When Ti substituting for Mo (site 2 of 3) in NbVMo6 [P4/mmm] (1 in 24) is calculated with HSE, the substitution energy is -0.18 eV.
We ran rVV10 on an Ag atom occupying a Ti lattice site in 1T-titanium disulfide (1 in 9) and found that its substitution energy is 5.66 eV.
When Ta substituting for Ca (16-fold site) in Ca3Pt2Ga9 [C2/m] (1 in 6) is calculated with HSE, the substitution energy is 3.21 eV.
We ran HSE on a P atom occupying a Sn lattice site (6-fold site) in AgIn₃Sn₂S₈ [R3m] (1 in 4) (remark: doubtful: it includes the strain energy of another functional's geometry) and found that its substitution energy is 1.20 eV.
We ran vdW-DF-C09 on a Ge atom occupying a Si lattice site (next to 1 Si, 5 Ti and 3 Zr) in Zr₂Ti₃Si₄ [P2₁/c] (1 in 16) (remark: doubtful: it includes the strain energy of another functional's geometry) and found that its substitution energy is 0.27 eV.
When a Zn atom occupying a Sb lattice site in Cs₃SbTe₃ [R3m] (1 in 4) is calculated with LDA (remark: doubtful: it includes the strain energy of another functional's geometry), the substitution energy is 0.46 eV.
We ran GGA-PBEsol on an In atom occupying a Ge lattice site in TaNb₂Ge₂ [P4/mbm] (1 in 12) and found that its substitution energy is 1.72 eV.
We ran vdW-DF3-opt1 on Au substituting for Mg (site 2 of 2) in Mg2CdZn3Te6 [P1] (1 in 4) (remark: doubtful: it includes the strain energy of another functional's geometry) and found that its substitution energy is 2.39 eV.